Calculated properties

crystal & space group & system & functional & remark & result \\
\hline
(0001) surface of ruthenium with every fcc hollow occupied by one hydrogen atom & - & N atom (in C6H19N2Si, which has no bond to the surface; bonded to H, 2 C and Si) of reacted SiMe2(NMe2)2 (turned into C6H19N2Si (with H from the slab, with no bond to the surface)), coverage 0.99 per nm² & RPBE ΔSCF on r2SCAN+rVV10 geometries & not checked against measurements; other products may be lower; the hole is probably overscreened in this small cell; a charge-transfer final state, so the main line may lie higher & core-level N 1s binding-energy shift (relative to N bonded to 2 C and Si in gaseous SiMe2(NMe2)2, after adding the adsorbate-free surface's work function) 3.14 eV \\
HfZrO4 & P21 & B on Zr's site, an ordered alloy & r2SCAN with HSE06 band edges & a further charge may be stable; this method missed its lab check & highest stable charge 3 e; lowest stable charge -1 e \\